formula & space group & system & theory & distance between the Al-Al neighbours that the load stretches most (at 0% shear strain) [Å] & distance between the Al-Al neighbours that the load stretches most (at 1.4% shear strain) [Å] & distance between the Al-Al neighbours that the load stretches most (at 3.5% shear strain) [Å] & distance between the Al-Al neighbours that the load stretches most (at 7% shear strain) [Å] & distance between the Al-Al neighbours that the load stretches most (at 10.5% shear strain) [Å] \\
\hline
AuAl2 intermetallic & Fm-3m & fluorite structure, (001)[110] shear, other stress components relaxed & DFT (r2SCAN) & 3.003 & 3.022 & 3.054 & 3.106 & 3.157 \\